| formula | system | theory | remark | core-level Zn 2p binding-energy shift (relative to its element's mean in the defect-free film) [eV] |
|---|---|---|---|---|
| amorphous Ga-Zn oxide (Ga:Zn = 2:1) | Zn atom (with a share of the trapped electrons; neighbours O at 2.01, 2.01 and 2.23 Å; nearest metal Ga at 2.49 Å; 1.6 Å from the defect) at an O vacancy (charge 0; the missing O was bonded to 2 Ga and 1 Zn; nearest metals Zn at 1.6 Å, Ga at 1.7 Å, Ga at 2.4 Å, Ga at 3.1 Å and Ga at 3.2 Å) | HSE06 ΔSCF on r²SCAN geometries | not checked against measurements; a learned potential made the glass | 0.28 |